PBEsol predicts that AlGaIn2P3Sb (No. 8) (-2% biaxial strain in the (001) plane) (remark: without LO-TO splitting) has a top optical phonon of 396 cm-1. EAM (force field) gives PtCuPd4Fe2 (No. 65) (at 12 GPa) (remark: without LO-TO splitting) a top optical phonon of 273 cm-1. r2SCAN gives Fr6O2IBr (No. 187) (remark: without LO-TO splitting) a top optical phonon of 302 cm-1. PET-MAD-S 1.6 (machine-learned potential) gives CdZn3S4 (P-4m2) (remark: without LO-TO splitting) a top optical phonon of 326 cm-1. BEEF-vdW gives BaCu2P4 (I4/mmm) (remark: without LO-TO splitting) a top optical phonon of 452 cm-1. PBEsol predicts that InTl2KBr4 (No. 10) (remark: without LO-TO splitting) has a top optical phonon of 118 cm-1. PET-OMat-S (machine-learned potential) predicts that WRh6Sn (P4/mmm) (remark: without LO-TO splitting) has a top optical phonon of 224 cm-1. MACE-MPA-0 (machine-learned potential) predicts that CdHg5Se2Te4 (Cm) (at 2 GPa) (remark: without LO-TO splitting) has a top optical phonon of 157 cm-1. GAM predicts that CsGaH4 (F-43m) (remark: without LO-TO splitting) has a top optical phonon of 1743 cm-1. PBEsol gives CaSrBa2Sb2 (No. 115) (remark: without LO-TO splitting) a top optical phonon of 172 cm-1. GAM gives Al2InScN4 (No. 160) (remark: without LO-TO splitting) a top optical phonon of 663 cm-1. PBEsol gives thortveitite-type scandium pyrosilicate (remark: without LO-TO splitting) a top optical phonon of 1136 cm-1.